Crystal	Space group	Case	Theory	Remark	Result
Y3Ir7Ni2	C2/m	neutral iridium-site vacancy (7-fold site), supercell size: 36 atoms	DFT (PBEsol)	-	density of electronic states g(E) within roughly 0.4 eV on either side of the Fermi level 0.815 states/eV per atom
Hf4PtSe6Te4	P3m1	neutral platinum-on-selenium antisite (site 4 of 6), supercell size: 45 atoms	r2SCAN+SOC	-	density of electronic states g(E) within roughly 0.4 eV on either side of the Fermi level 0.162 states/eV per atom
MgHf3N	Cmcm	-	HSE06 hybrid DFT	-	density of electronic states g(E) within roughly 0.4 eV on either side of the Fermi level 0.439 states/eV per atom
Y2BiO2	I4/mmm	-	HSE06 hybrid DFT	-	density of electronic states g(E) within roughly 0.4 eV on either side of the Fermi level 0.107 states/eV per atom
HfCo4Ge6	I-42m	antimony replacing germanium (site 1 of 2), 1 of 18 replaced	GAM	-	density of electronic states g(E) within roughly 0.4 eV on either side of the Fermi level 0.550 states/eV per atom
Pd2NiZn	Fm-3m	Au substituting for Pd, 1 in 16	r2SCAN meta-GGA	doubtful: the cells may be in different spin or electronic states, so their differences needn't come from the stated change	density of electronic states g(E) within roughly 0.4 eV on either side of the Fermi level 0.663 states/eV per atom; electron spin polarization in an energy window around E_F -63.53 %; M_tot per cell 6.757 μB; maximum atom-resolved spin moment 0.833 μB
SrScPd2Al	I-4m2	Pb substituting for Al, 1 in 5	MVS	-	density of electronic states g(E) within roughly 0.4 eV on either side of the Fermi level 0.683 states/eV per atom
Ti3Se5	P-1	-	DFT-LDA	-	density of electronic states g(E) within roughly 0.4 eV on either side of the Fermi level 0.656 states/eV per atom
MnGa4	R-3m	vanadium replacing gallium, 1 of 24 replaced	HSE06 hybrid DFT	-	density of electronic states g(E) within roughly 0.4 eV on either side of the Fermi level 0.218 states/eV per atom; electron spin polarization in an energy window around E_F -5.65 %; M_tot per cell 2.631 μB; maximum atom-resolved spin moment 2.649 μB
Ti3Se4	P63/m	-	v2-sregTM	doubtful: the average over energy may be far from the value at the Fermi level itself, and can even change the other way	density of electronic states g(E) within roughly 0.4 eV on either side of the Fermi level 0.620 states/eV per atom
La2Au2Al	P4/mbm	-	r2SCAN meta-GGA	-	density of electronic states g(E) within roughly 0.4 eV on either side of the Fermi level 0.677 states/eV per atom
Ba3Ir4Ge4	I-42m	-	rMS-RPBEl	-	density of electronic states g(E) within roughly 0.4 eV on either side of the Fermi level 0.529 states/eV per atom
ordered CaGa2.5Al1.5	P-4m2	-	r2SCAN meta-GGA	-	density of electronic states g(E) within roughly 0.4 eV on either side of the Fermi level 0.225 states/eV per atom
PbO2	Pnma	sulfur replacing oxygen (4-fold site), dopant: S, 6.25%	DFT (PBEsol)	doubtful: the average over energy may be far from the value at the Fermi level itself, and can even change the other way	density of electronic states g(E) within roughly 0.4 eV on either side of the Fermi level 0.270 states/eV per atom
BaPd2Ag4	I4/mmm	neutral Pd vacancy, 28-atom cell	HSE06 hybrid DFT	-	density of electronic states g(E) within roughly 0.4 eV on either side of the Fermi level 0.232 states/eV per atom
Hf6CoZn2	P-62m	niobium replacing hafnium (13-fold site), dopant: Nb, 8.33%	DFT (PBEsol)	-	density of electronic states g(E) within roughly 0.4 eV on either side of the Fermi level 1.071 states/eV per atom